Q: What does LAK + Boltzmann transport with a constant mean free path give for Zr2Cu (C2/m) (r2SCAN structure, axes b < c < a) (remark: the same calculation in r2SCAN missed its lab check; the mean Hall coefficient's sign depends on the scattering that is assumed)?
A: The orientation-averaged normal Hall coefficient at 295 K (low field, negative for n-type conduction) is 0.222 ×10⁻¹⁰ m³/C.

Q: What does r2SCAN with spin–orbit coupling + Boltzmann transport with a constant relaxation time give for Lu3Ni7B2 (#194) (structure optimized with r2SCAN) (remark: the same calculation in r2SCAN missed its lab check on Hall coefficients for a constant mean free path)?
A: The ordinary Hall coefficient R_0 at 295 K in a weak field parallel to a (negative for electron-like carriers) is -3.13 ×10⁻¹⁰ m³/C, the ordinary weak-field Hall coefficient at 295 K with the field along the c axis (negative for electron-like carriers) is -0.705 ×10⁻¹⁰ m³/C and the orientation-averaged normal Hall coefficient at 295 K (low field, negative for n-type conduction) is -2.32 ×10⁻¹⁰ m³/C.

Q: What does LAK + Boltzmann transport with a constant relaxation time give for Li2PdSb (#216) (structure optimized with r2SCAN) (remark: the same calculation in r2SCAN missed its lab check on Hall coefficients for a constant mean free path)?
A: The ordinary Hall coefficient R_0 in the weak-field limit at 295 K (negative for electron-like carriers) is 2.23 ×10⁻¹⁰ m³/C.

Q: What does HSE06 + Boltzmann transport with a constant mean free path give for C11b tungsten disilicide (structure optimized with r2SCAN) (remark: the same calculation in r2SCAN missed its lab check)?
A: The ordinary Hall coefficient R_0 at 295 K in a weak field parallel to a (negative for electron-like carriers) is -12.9 ×10⁻¹⁰ m³/C, the ordinary weak-field Hall coefficient at 295 K with the field along the c axis (negative for electron-like carriers) is 35.5 ×10⁻¹⁰ m³/C and the orientation-averaged normal Hall coefficient at 295 K (low field, negative for n-type conduction) is 3.22 ×10⁻¹⁰ m³/C.

Task: estimate the HSE06 + Boltzmann transport with a constant mean free path result for Zr5Sn3P (#193) (structure optimized with r2SCAN) (remark: the same calculation in r2SCAN missed its lab check; a component's sign depends on the scattering that is assumed).
Answer: ordinary Hall coefficient R_0 at 295 K in a weak field parallel to a (negative for electron-like carriers) 8.53 ×10⁻¹⁰ m³/C, ordinary weak-field Hall coefficient at 295 K with the field along the c axis (negative for electron-like carriers) 0.609 ×10⁻¹⁰ m³/C and orientation-averaged normal Hall coefficient at 295 K (low field, negative for n-type conduction) 5.89 ×10⁻¹⁰ m³/C

Task: estimate the r2SCAN with spin–orbit coupling + Boltzmann transport with a constant mean free path result for MgZn2-type KPb2 (structure optimized with r2SCAN) (remark: the same calculation in r2SCAN missed its lab check).
Answer: ordinary Hall coefficient R_0 at 295 K in a weak field parallel to a (negative for electron-like carriers) -1.16 ×10⁻¹⁰ m³/C, ordinary weak-field Hall coefficient at 295 K with the field along the c axis (negative for electron-like carriers) -1.26 ×10⁻¹⁰ m³/C and orientation-averaged normal Hall coefficient at 295 K (low field, negative for n-type conduction) -1.20 ×10⁻¹⁰ m³/C

Q: What does RPBE + Boltzmann transport with electron-phonon scattering give for LuPd3 (#221) (remark: the same calculation in r2SCAN missed its lab check on Hall coefficients for a constant mean free path)?
A: The ordinary Hall coefficient R_0 in the weak-field limit at 295 K (negative for electron-like carriers) is 0.954 ×10⁻¹⁰ m³/C and the μ_Hall (T = 295 K, e-ph scattering only) is 9.2 cm²/Vs.

Task: estimate the PBEsol + Boltzmann transport with a constant relaxation time result for LaAuGe (#186) (structure optimized with r2SCAN) (remark: the same calculation in r2SCAN missed its lab check on Hall coefficients for a constant mean free path; the mean Hall coefficient's sign depends on the scattering that is assumed; so anisotropic that a polycrystal's value can lie far from the mean).
Answer: ordinary Hall coefficient R_0 at 295 K in a weak field parallel to a (negative for electron-like carriers) 57.3 ×10⁻¹⁰ m³/C, ordinary weak-field Hall coefficient at 295 K with the field along the c axis (negative for electron-like carriers) 77.8 ×10⁻¹⁰ m³/C and orientation-averaged normal Hall coefficient at 295 K (low field, negative for n-type conduction) 64.1 ×10⁻¹⁰ m³/C

Task: estimate the r2SCAN with spin–orbit coupling + Boltzmann transport with a constant mean free path result for SrNi2Ge (#194) (structure optimized with r2SCAN) (remark: the same calculation in r2SCAN missed its lab check; so anisotropic that a polycrystal's value can lie far from the mean).
Answer: ordinary Hall coefficient R_0 at 295 K in a weak field parallel to a (negative for electron-like carriers) -1.71 ×10⁻¹⁰ m³/C, ordinary weak-field Hall coefficient at 295 K with the field along the c axis (negative for electron-like carriers) 0.432 ×10⁻¹⁰ m³/C and orientation-averaged normal Hall coefficient at 295 K (low field, negative for n-type conduction) -0.997 ×10⁻¹⁰ m³/C

Task: estimate the r2SCAN with spin–orbit coupling + Boltzmann transport with a constant mean free path result for BiReO4 (Cmcm) (r2SCAN structure, axes a < c < b) (remark: the same calculation in r2SCAN missed its lab check; the mean Hall coefficient's sign depends on the scattering that is assumed; so anisotropic that a polycrystal's value can lie far from the mean; numerically unsure, as it hardly conducts in one direction).
Answer: ordinary Hall coefficient R_0 at 295 K in a weak field parallel to a (negative for electron-like carriers) 14.9 ×10⁻¹⁰ m³/C, ordinary Hall coefficient R_0 at 295 K in a weak field parallel to b (negative for electron-like carriers) 0.061 ×10⁻¹⁰ m³/C, ordinary weak-field Hall coefficient at 295 K with the field along the c axis (negative for electron-like carriers) -3.60 ×10⁻¹⁰ m³/C and orientation-averaged normal Hall coefficient at 295 K (low field, negative for n-type conduction) 3.78 ×10⁻¹⁰ m³/C

Q: What does r2SCAN with spin–orbit coupling + Boltzmann transport with a constant mean free path give for TlCu4Se3 (#123) (structure optimized with r2SCAN) (remark: the same calculation in r2SCAN missed its lab check; the mean Hall coefficient's sign depends on the scattering that is assumed; so anisotropic that a polycrystal's value can lie far from the mean)?
A: The ordinary Hall coefficient R_0 at 295 K in a weak field parallel to a (negative for electron-like carriers) is 2.89 ×10⁻¹⁰ m³/C, the ordinary weak-field Hall coefficient at 295 K with the field along the c axis (negative for electron-like carriers) is 8.32 ×10⁻¹⁰ m³/C and the orientation-averaged normal Hall coefficient at 295 K (low field, negative for n-type conduction) is 4.70 ×10⁻¹⁰ m³/C.

Q: What does PBEsol + Boltzmann transport with a constant mean free path give for PdSn3 (#64) (r2SCAN-relaxed structure, b < c < a) (remark: the same calculation in r2SCAN missed its lab check)?
A: The ordinary Hall coefficient R_0 at 295 K in a weak field parallel to a (negative for electron-like carriers) is -3.58 ×10⁻¹⁰ m³/C, the ordinary Hall coefficient R_0 at 295 K in a weak field parallel to b (negative for electron-like carriers) is 2.43 ×10⁻¹⁰ m³/C, the ordinary weak-field Hall coefficient at 295 K with the field along the c axis (negative for electron-like carriers) is -1.86 ×10⁻¹⁰ m³/C and the orientation-averaged normal Hall coefficient at 295 K (low field, negative for n-type conduction) is -1.00 ×10⁻¹⁰ m³/C.

Task: estimate the LAK + Boltzmann transport with a constant mean free path result for CaAuIn2 (#63) (r2SCAN-relaxed structure, a < c < b) (remark: the same calculation in r2SCAN missed its lab check).
Answer: ordinary Hall coefficient R_0 at 295 K in a weak field parallel to a (negative for electron-like carriers) 0.159 ×10⁻¹⁰ m³/C, ordinary Hall coefficient R_0 at 295 K in a weak field parallel to b (negative for electron-like carriers) 2.52 ×10⁻¹⁰ m³/C, ordinary weak-field Hall coefficient at 295 K with the field along the c axis (negative for electron-like carriers) 2.03 ×10⁻¹⁰ m³/C and orientation-averaged normal Hall coefficient at 295 K (low field, negative for n-type conduction) 1.57 ×10⁻¹⁰ m³/C

Task: estimate the r2SCAN with spin–orbit coupling + Boltzmann transport with a constant mean free path result for YIrSi (#62) (geometry optimized at the r²SCAN level, axis convention b < a < c) (remark: the same calculation in r2SCAN missed its lab check; the mean Hall coefficient's sign depends on the scattering that is assumed).
Answer: ordinary Hall coefficient R_0 at 295 K in a weak field parallel to a (negative for electron-like carriers) 3.07 ×10⁻¹⁰ m³/C, ordinary Hall coefficient R_0 at 295 K in a weak field parallel to b (negative for electron-like carriers) 2.24 ×10⁻¹⁰ m³/C, ordinary weak-field Hall coefficient at 295 K with the field along the c axis (negative for electron-like carriers) -8.26 ×10⁻¹⁰ m³/C and orientation-averaged normal Hall coefficient at 295 K (low field, negative for n-type conduction) -0.985 ×10⁻¹⁰ m³/C

Q: What does PBEsol + Boltzmann transport with a constant mean free path give for Rh7B3 (#186) (structure optimized with r2SCAN) (remark: the same calculation in r2SCAN missed its lab check)?
A: The ordinary Hall coefficient R_0 at 295 K in a weak field parallel to a (negative for electron-like carriers) is -0.376 ×10⁻¹⁰ m³/C, the ordinary weak-field Hall coefficient at 295 K with the field along the c axis (negative for electron-like carriers) is 2.76 ×10⁻¹⁰ m³/C and the orientation-averaged normal Hall coefficient at 295 K (low field, negative for n-type conduction) is 0.669 ×10⁻¹⁰ m³/C.

Task: estimate the PBEsol + Boltzmann transport with a constant relaxation time result for SrMgIn3 (#119) (structure optimized with r2SCAN) (remark: the same calculation in r2SCAN missed its lab check on Hall coefficients for a constant mean free path; so anisotropic that a polycrystal's value can lie far from the mean).
Answer: ordinary Hall coefficient R_0 at 295 K in a weak field parallel to a (negative for electron-like carriers) 1.54 ×10⁻¹⁰ m³/C, ordinary weak-field Hall coefficient at 295 K with the field along the c axis (negative for electron-like carriers) -1.24 ×10⁻¹⁰ m³/C and orientation-averaged normal Hall coefficient at 295 K (low field, negative for n-type conduction) 0.616 ×10⁻¹⁰ m³/C

Task: estimate the PBEsol + Boltzmann transport with electron-phonon scattering result for fcc lithium (remark: the same calculation in r2SCAN missed its lab check on Hall coefficients for a constant mean free path).
Answer: ordinary Hall coefficient R_0 in the weak-field limit at 295 K (negative for electron-like carriers) -1.20 ×10⁻¹⁰ m³/C and μ_Hall (T = 295 K, e-ph scattering only) 12 cm²/Vs

Task: estimate the PBEsol + Boltzmann transport with electron-phonon scattering result for MoP (P-6m2) (remark: the same calculation in r2SCAN missed its lab check on Hall coefficients for a constant mean free path).
Answer: ordinary Hall coefficient R_0 at 295 K in a weak field parallel to a (negative for electron-like carriers) 0.995 ×10⁻¹⁰ m³/C, ordinary weak-field Hall coefficient at 295 K with the field along the c axis (negative for electron-like carriers) -3.57 ×10⁻¹⁰ m³/C, orientation-averaged normal Hall coefficient at 295 K (low field, negative for n-type conduction) -0.527 ×10⁻¹⁰ m³/C and phonon-limited μ_H at 295 K (from directional averages) 5.3 cm²/Vs

Q: What does HSE06 + Boltzmann transport with a constant relaxation time give for Y3Rh2Si3 (Cmcm) (r2SCAN structure, axes a < b < c) (remark: the same calculation in r2SCAN missed its lab check on Hall coefficients for a constant mean free path; the mean Hall coefficient's sign depends on the scattering that is assumed)?
A: The ordinary Hall coefficient R_0 at 295 K in a weak field parallel to a (negative for electron-like carriers) is -1.81 ×10⁻¹⁰ m³/C, the ordinary Hall coefficient R_0 at 295 K in a weak field parallel to b (negative for electron-like carriers) is 0.269 ×10⁻¹⁰ m³/C, the ordinary weak-field Hall coefficient at 295 K with the field along the c axis (negative for electron-like carriers) is 2.40 ×10⁻¹⁰ m³/C and the orientation-averaged normal Hall coefficient at 295 K (low field, negative for n-type conduction) is 0.288 ×10⁻¹⁰ m³/C.

Q: What does PBEsol + Boltzmann transport with a constant mean free path give for In3Te4 (#166) (structure optimized with r2SCAN) (remark: the same calculation in r2SCAN missed its lab check; without dispersion, so weakly bound layers or chains may lie too far apart; so anisotropic that a polycrystal's value can lie far from the mean)?
A: The ordinary Hall coefficient R_0 at 295 K in a weak field parallel to a (negative for electron-like carriers) is -28.3 ×10⁻¹⁰ m³/C, the ordinary weak-field Hall coefficient at 295 K with the field along the c axis (negative for electron-like carriers) is -14.6 ×10⁻¹⁰ m³/C and the orientation-averaged normal Hall coefficient at 295 K (low field, negative for n-type conduction) is -23.7 ×10⁻¹⁰ m³/C.

Task: estimate the HSE06 + Boltzmann transport with a constant relaxation time result for LiRhSn4 (#140) (structure optimized with r2SCAN) (remark: the same calculation in r2SCAN missed its lab check on Hall coefficients for a constant mean free path; a component's sign depends on the scattering that is assumed; may not be converged; so anisotropic that a polycrystal's value can lie far from the mean).
Answer: ordinary Hall coefficient R_0 at 295 K in a weak field parallel to a (negative for electron-like carriers) 0.489 ×10⁻¹⁰ m³/C, ordinary weak-field Hall coefficient at 295 K with the field along the c axis (negative for electron-like carriers) 3.58 ×10⁻¹⁰ m³/C and orientation-averaged normal Hall coefficient at 295 K (low field, negative for n-type conduction) 1.52 ×10⁻¹⁰ m³/C

Task: estimate the PBEsol + Boltzmann transport with a constant mean free path result for Zr2NiAs2 (P63/mmc) (r2SCAN structure) (remark: the same calculation in r2SCAN missed its lab check).
Answer: ordinary Hall coefficient R_0 at 295 K in a weak field parallel to a (negative for electron-like carriers) -29.5 ×10⁻¹⁰ m³/C, ordinary weak-field Hall coefficient at 295 K with the field along the c axis (negative for electron-like carriers) -28.8 ×10⁻¹⁰ m³/C and orientation-averaged normal Hall coefficient at 295 K (low field, negative for n-type conduction) -29.3 ×10⁻¹⁰ m³/C

Q: What does PBEsol + Boltzmann transport with a constant relaxation time give for CaPb (P4/mmm) (r2SCAN structure) (remark: the same calculation in r2SCAN missed its lab check on Hall coefficients for a constant mean free path; the lattice has imaginary phonons at 295 K in one or more functionals; the mean Hall coefficient's sign depends on the scattering that is assumed; so anisotropic that a polycrystal's value can lie far from the mean)?
A: The ordinary Hall coefficient R_0 at 295 K in a weak field parallel to a (negative for electron-like carriers) is 0.161 ×10⁻¹⁰ m³/C, the ordinary weak-field Hall coefficient at 295 K with the field along the c axis (negative for electron-like carriers) is -0.464 ×10⁻¹⁰ m³/C and the orientation-averaged normal Hall coefficient at 295 K (low field, negative for n-type conduction) is -0.047 ×10⁻¹⁰ m³/C.

Task: estimate the r2SCAN + Boltzmann transport with a constant mean free path result for Heusler Ni2TaAl (structure optimized with r2SCAN) (remark: this method missed its lab check; the lattice has imaginary phonons at 295 K in one or more functionals).
Answer: ordinary Hall coefficient R_0 in the weak-field limit at 295 K (negative for electron-like carriers) 2.80 ×10⁻¹⁰ m³/C

Task: estimate the HSE06 + Boltzmann transport with a constant mean free path result for LaRu4B4 (#86) (structure optimized with r2SCAN) (remark: the same calculation in r2SCAN missed its lab check).
Answer: ordinary Hall coefficient R_0 at 295 K in a weak field parallel to a (negative for electron-like carriers) 7.02 ×10⁻¹⁰ m³/C, ordinary weak-field Hall coefficient at 295 K with the field along the c axis (negative for electron-like carriers) 5.72 ×10⁻¹⁰ m³/C and orientation-averaged normal Hall coefficient at 295 K (low field, negative for n-type conduction) 6.59 ×10⁻¹⁰ m³/C

Q: What does PBEsol + Boltzmann transport with a constant relaxation time give for Zr3Ga5 (#63) (geometry optimized at the r²SCAN level, axis convention b < a < c) (remark: the same calculation in r2SCAN missed its lab check on Hall coefficients for a constant mean free path)?
A: The ordinary Hall coefficient R_0 at 295 K in a weak field parallel to a (negative for electron-like carriers) is 6.39 ×10⁻¹⁰ m³/C, the ordinary Hall coefficient R_0 at 295 K in a weak field parallel to b (negative for electron-like carriers) is 3.92 ×10⁻¹⁰ m³/C, the ordinary weak-field Hall coefficient at 295 K with the field along the c axis (negative for electron-like carriers) is 4.13 ×10⁻¹⁰ m³/C and the orientation-averaged normal Hall coefficient at 295 K (low field, negative for n-type conduction) is 4.81 ×10⁻¹⁰ m³/C.

Task: estimate the PBEsol + Boltzmann transport with a constant relaxation time result for TaNi3 (Pmmn) (r2SCAN structure, axes a < c < b) (remark: the same calculation in r2SCAN missed its lab check on Hall coefficients for a constant mean free path; so anisotropic that a polycrystal's value can lie far from the mean).
Answer: ordinary Hall coefficient R_0 at 295 K in a weak field parallel to a (negative for electron-like carriers) 7.33 ×10⁻¹⁰ m³/C, ordinary Hall coefficient R_0 at 295 K in a weak field parallel to b (negative for electron-like carriers) 3.06 ×10⁻¹⁰ m³/C, ordinary weak-field Hall coefficient at 295 K with the field along the c axis (negative for electron-like carriers) 2.23 ×10⁻¹⁰ m³/C and orientation-averaged normal Hall coefficient at 295 K (low field, negative for n-type conduction) 4.21 ×10⁻¹⁰ m³/C

Q: What does LAK + Boltzmann transport with a constant relaxation time give for La5B2N6 (#12) (r2SCAN-relaxed structure, b < c < a) (remark: the same calculation in r2SCAN missed its lab check on Hall coefficients for a constant mean free path; so anisotropic that a polycrystal's value can lie far from the mean)?
A: The orientation-averaged normal Hall coefficient at 295 K (low field, negative for n-type conduction) is -23.2 ×10⁻¹⁰ m³/C.

Q: What does r2SCAN with spin–orbit coupling + Boltzmann transport with a constant relaxation time give for TiPdGe (#62) (geometry optimized at the r²SCAN level, axis convention b < a < c) (remark: the same calculation in r2SCAN missed its lab check on Hall coefficients for a constant mean free path; its Fermi surface is small, so slight doping could change this greatly)?
A: The ordinary Hall coefficient R_0 at 295 K in a weak field parallel to a (negative for electron-like carriers) is -24.1 ×10⁻¹⁰ m³/C, the ordinary Hall coefficient R_0 at 295 K in a weak field parallel to b (negative for electron-like carriers) is 73.5 ×10⁻¹⁰ m³/C, the ordinary weak-field Hall coefficient at 295 K with the field along the c axis (negative for electron-like carriers) is 39.2 ×10⁻¹⁰ m³/C and the orientation-averaged normal Hall coefficient at 295 K (low field, negative for n-type conduction) is 29.6 ×10⁻¹⁰ m³/C.

Q: What does r2SCAN + Boltzmann transport with a constant mean free path give for ScNiGa2 (#63) (r2SCAN-relaxed structure, a < c < b) (remark: this method missed its lab check)?
A: The ordinary Hall coefficient R_0 at 295 K in a weak field parallel to a (negative for electron-like carriers) is 1.47 ×10⁻¹⁰ m³/C, the ordinary Hall coefficient R_0 at 295 K in a weak field parallel to b (negative for electron-like carriers) is 6.23 ×10⁻¹⁰ m³/C, the ordinary weak-field Hall coefficient at 295 K with the field along the c axis (negative for electron-like carriers) is 2.63 ×10⁻¹⁰ m³/C and the orientation-averaged normal Hall coefficient at 295 K (low field, negative for n-type conduction) is 3.44 ×10⁻¹⁰ m³/C.

Task: estimate the LAK + Boltzmann transport with a constant relaxation time result for SrPdSn3 (I4mm) (r2SCAN structure) (remark: the same calculation in r2SCAN missed its lab check on Hall coefficients for a constant mean free path; a component's sign depends on the scattering that is assumed).
Answer: ordinary Hall coefficient R_0 at 295 K in a weak field parallel to a (negative for electron-like carriers) 3.33 ×10⁻¹⁰ m³/C, ordinary weak-field Hall coefficient at 295 K with the field along the c axis (negative for electron-like carriers) 5.36 ×10⁻¹⁰ m³/C and orientation-averaged normal Hall coefficient at 295 K (low field, negative for n-type conduction) 4.00 ×10⁻¹⁰ m³/C

Task: estimate the LAK + Boltzmann transport with a constant relaxation time result for AuCu3-type ScPd3 (structure optimized with r2SCAN) (remark: the same calculation in r2SCAN missed its lab check on Hall coefficients for a constant mean free path).
Answer: ordinary Hall coefficient R_0 in the weak-field limit at 295 K (negative for electron-like carriers) 1.21 ×10⁻¹⁰ m³/C